Formula & Space group & Theory & Compression modulus [GPa] \\
\hline
MoSbO4 & P-421m & r2SCAN+U & 208 \\
grattarolaite (Fe3O7P) & - & r2SCAN+U & 155 \\
CuYOSe & P4/nmm, tetragonal & DFT-r2SCAN & 91 \\
CoSe2 & Pnma, orthorhombic & DFT-r2SCAN & 95 \\
Cu3O2F2 & P21/c, monoclinic & r2SCAN+U+rVV10 & 118 \\
Co2Ni2LaCa3N4 & Cmm2, orthorhombic & DFT-r2SCAN & 111 \\
V2HfC & I4/mmm, tetragonal & DFT-r2SCAN & 180 \\
Al3Co2Fe3 & R3m, rhombohedral & DFT-r2SCAN & 165 \\
Pt3W & Pm-3m, cubic & DFT-r2SCAN & 289 \\
OsFe5SrO11 & P-3m1, trigonal & r2SCAN+U & 162 \\
Cr2CAs & P63/mmc & DFT-r2SCAN & 168 \\
Ni9TiSi2 & P4/mmm, tetragonal & DFT-r2SCAN & 231 \\